Computed values

When GaSb2BAs4 [P3m1] (on the lattice of GaAl2BAs4) is calculated with HSE06 hybrid DFT, the DOS near EF (about ±0.2 eV) is 0.372 states/eV per atom.
When Ga2CoNb [P4/mmm] (-3% uniaxial strain along [100]) is calculated with r2SCAN meta-GGA, the DOS near EF (about ±0.2 eV) is 0.408 states/eV per atom, the mean carrier speed at the Fermi energy is 4.805 10⁵ m/s, the spin polarization near the Fermi level is -0.01 %, the highest spin moment of any atom is 0.790 μB, the energy relative to the unstrained structure is 8.224 meV atom⁻¹ and the σ_uniaxial (tensile > 0) is -6.404 GPa.
We ran HSEsol on Li5Pt [P4/mmm] and found that its DOS near EF (about ±0.2 eV) is 0.279 states/eV per atom.
We ran GGA-PBEsol on In2AuAg3La2Mg2 [C2] (remark: doubtful) and found that its DOS near EF (about ±0.2 eV) is 0.612 states/eV per atom.
We ran mBEEF on A15 V3Ga [Pm-3n] and found that its DOS near EF (about ±0.2 eV) is 1.711 states/eV per atom.
We ran GGA-PBEsol on Ti4AuGaC2 [P-6m2] (remark: doubtful: the average over energy may be far from the value at the Fermi level itself, and can even change the other way) and found that its DOS near EF (about ±0.2 eV) is 0.627 states/eV per atom.
We ran r2SCAN meta-GGA on WC-type ZrS [P-6m2] (-2% biaxial strain in the (10-10) plane) and found that its DOS near EF (about ±0.2 eV) is 0.085 states/eV per atom, its energy relative to the unstrained structure is 12.99 meV atom⁻¹ and its average in-plane stress (σxx + σyy)/2 (tensile > 0) is -5.969 GPa.
We ran HSE06 hybrid DFT on ScZrNi2 [Fm-3m] and found that its DOS near EF (about ±0.2 eV) is 0.651 states/eV per atom and its mean carrier speed at the Fermi energy is 5.029 10⁵ m/s.
When InMo3 [P4/mmm] is calculated with r2SCAN meta-GGA, the DOS near EF (about ±0.2 eV) is 0.597 states/eV per atom, the mean carrier speed at the Fermi energy is 3.485 10⁵ m/s, the direction-averaged Drude plasma frequency is 3.723 eV, the Drude plasma frequency for light polarized in the basal plane is 3.987 eV, the ħω_p,c is 3.129 eV and the orientationally averaged ρλ figure of merit is 15.20 10⁻¹⁶ Ω m².
We ran OFR2 on GaCdCaSr [F-43m] and found that its DOS near EF (about ±0.2 eV) is 0.590 states/eV per atom and its mean carrier speed at the Fermi energy is 6.323 10⁵ m/s.
We ran DFT-LDA on Mo2V3Nb4 [P-3m1] and found that its DOS near EF (about ±0.2 eV) is 1.140 states/eV per atom.
We ran HSE06 hybrid DFT on In7Al [Fm-3m] (remark: doubtful) and found that its DOS near EF (about ±0.2 eV) is 0.518 states/eV per atom.
We ran SCAN+rVV10 on In2Pd3 [I4/mmm] (on the lattice of Pd3Al2) and found that its DOS near EF (about ±0.2 eV) is 0.300 states/eV per atom.
We ran DFT-LDA on Ir3Nb [Pm-3m] (+2% uniaxial strain along [110]) and found that its DOS near EF (about ±0.2 eV) is 0.408 states/eV per atom, its mean carrier speed at the Fermi energy is 6.122 10⁵ m/s, its energy relative to the unstrained structure is 10.31 meV atom⁻¹ and its σ_uniaxial (tensile > 0) is 10.88 GPa.
When C15 Pt2La is calculated with r2SCAN+rVV10, the DOS near EF (about ±0.2 eV) is 0.371 states/eV per atom.
When Co3VSe4 [P-43m] is calculated with DFT-LDA, the DOS near EF (about ±0.2 eV) is 0.602 states/eV per atom, the VRH shear modulus G is 22.91 GPa, the modulus of elasticity (Hill average) is 61.56 GPa, the C11 is 105.8 GPa, the C12 is 45.28 GPa and the C44 is 19.00 GPa.
We ran HSE06 hybrid DFT on Sr2Au [Fm-3m] (on the lattice of Ba2Au) and found that its DOS near EF (about ±0.2 eV) is 0.691 states/eV per atom and its mean carrier speed at the Fermi energy is 5.205 10⁵ m/s.
We ran r2SCAN meta-GGA on SrRaF2 [R-3m] and found that its DOS near EF (about ±0.2 eV) is 0.235 states/eV per atom and its mean carrier speed at the Fermi energy is 2.927 10⁵ m/s.
When CuAg2Mo2 [I4mm] (+0.8% uniaxial strain along [001]) is calculated with mBEEF, the DOS near EF (about ±0.2 eV) is 0.674 states/eV per atom.
When Ti2NiGa [P4/mmm] (on the lattice of Sc2NiGa) is calculated with HSE06 hybrid DFT, the DOS near EF (about ±0.2 eV) is 0.296 states/eV per atom, the spin polarization near the Fermi level is 16.17 % and the highest spin moment of any atom is 0.966 μB.
We ran PBEsol+SOC on Ta4Ti2N3 [Cm] and found that its DOS near EF (about ±0.2 eV) is 0.331 states/eV per atom.
We ran r2SCAN+rVV10 on Sc6TaSbO2 [Fm-3m] (on the lattice of Sc6TaNbO2) and found that its DOS near EF (about ±0.2 eV) is 1.164 states/eV per atom.
We ran WC on AuInSb2 [P-4m2] (on the lattice of InGaSb2) and found that its DOS near EF (about ±0.2 eV) is 0.530 states/eV per atom.
When AlCo3Mn2 [Cmmm] (+2.25% biaxial strain in the (100) plane, other dimensions held) is calculated with r2SCAN meta-GGA, the DOS near EF (about ±0.2 eV) is 0.520 states/eV per atom, the spin polarization near the Fermi level is 34.43 %, the highest spin moment of any atom is 3.118 μB, the energy relative to the unstrained structure is 16.41 meV atom⁻¹ and the average in-plane stress (σxx + σyy)/2 (tensile > 0) is 9.472 GPa.